Computed values

According to r2SCAN, orthorhombic Tb4Ni13C4 (space group Cmmm) has a spectral width of the hyperbolic regime of 0.00 eV and a mean ε2 over 800–2500 nm (interband only, no Drude term) of 38.
At the r2SCAN level, orthorhombic Y2PtCuAl4 (space group Amm2) shows a spectral width of the hyperbolic regime of 0.00 eV and a mean ε2 over 800–2500 nm (interband only, no Drude term) of 24.
At the r2SCAN level, tetragonal NbPd5Cu2 (space group I4/mmm) shows a spectral width of the hyperbolic regime of 0.00 eV and a mean ε2 over 800–2500 nm (interband only, no Drude term) of 42.
At the r2SCAN level, TaNbAl2 (space group P4/mmm) shows a spectral width of the hyperbolic regime of 0.00 eV and a mean ε2 over 800–2500 nm (interband only, no Drude term) of 46.
According to r2SCAN, orthorhombic Zr2RhAu (space group Amm2) has a spectral width of the hyperbolic regime of 0.00 eV and a mean ε2 over 800–2500 nm (interband only, no Drude term) of 45.
According to r2SCAN, tetragonal MoNi3Zn2 (space group P4/mmm) has a spectral width of the hyperbolic regime of 0.00 eV and a mean ε2 over 800–2500 nm (interband only, no Drude term) of 43.
According to r2SCAN, orthorhombic Ta2Ru5Rh (space group Pbam) has a spectral width of the hyperbolic regime of 0.00 eV and a mean ε2 over 800–2500 nm (interband only, no Drude term) of 50.
At the r²SCAN+rVV10 level, monoclinic CuGeTe4 (space group C2/m) shows a spectral width of the hyperbolic regime of 0.00 eV and a mean ε2 over 800–2500 nm (interband only, no Drude term) of 61.